Computed values

Within r2SCAN+rVV10, an N atom (in a molecule with no bond to the surface; bonded to 2 C and Si; accepting an H bond from O; one of 2 alike) of intact adsorbed SiH(NMe2)3 on SiO2 (amorphous, 4.1 surface OH per nm²) (areal coverage of 0.69 per square nanometer) (remark: one small patch, and a learned potential made the glass; the surface is metastable, as it has a lower form) is found to have a N-C bond length (min) of 1.46 Å, a largest bonded N–C distance of 1.47 Å, a bond length d(N-Si) of 1.75 Å, a H-to-acceptor distance in the hydrogen bond received from oxygen of 1.76 Å and a Δz above the uppermost heavy atom of the adsorbate-free surface of 0.5 Å. Within r2SCAN+rVV10, an N atom (in C2H5N; bonded to 2 C, and to Al and Ru of the surface) of reacted Ta(NMe2)5 (split into C8H24N4Ta (on Al and Ru), C2H5N (on Al and Ru) and H (on Ru)) on clean RuAl(110) slab (areal coverage of 1.00 per square nanometer) (remark: other products may be lower) is found to have a N-C bond length (min) of 1.39 Å, a largest bonded N–C distance of 1.46 Å, a N–Al(surf) bond length of 2.04 Å, a N–Ru(surf) bond length of 2.15 Å and a Δz above the uppermost heavy atom of the adsorbate-free surface of 1.8 Å. Within r2SCAN+rVV10, an N atom (in C9H17HfN2; bonded to 2 C and Hf, and to Mo of the surface) of reacted HfCp(NMe2)3 (split into C9H17HfN2 (on Mo and O) and C2H6N (on Mo)) on Mo(110), with half a layer of O in threefold hollows (2×1) (coverage 0.89 per nm²) (remark: other products may be lower) is found to have a N-C bond length (min) of 1.47 Å, a largest bonded N–C distance of 1.48 Å, a bond length d(N-Hf) of 2.23 Å, a N–Mo(surf) bond length of 2.36 Å and a Δz above the uppermost heavy atom of the adsorbate-free surface of 1.5 Å. Within r2SCAN+rVV10, an N atom (bonded to 2 C and Hf) of intact adsorbed HfCp(NMe2)3 on bare amorphous InGaZnO4 (coverage 0.86 per nm²) (remark: one small patch, and a learned potential made the glass) is found to have a N-C bond length (min) of 1.45 Å, a largest bonded N–C distance of 1.46 Å, a bond length d(N-Hf) of 2.08 Å and a Δz above the uppermost heavy atom of the adsorbate-free surface of 1.6 Å.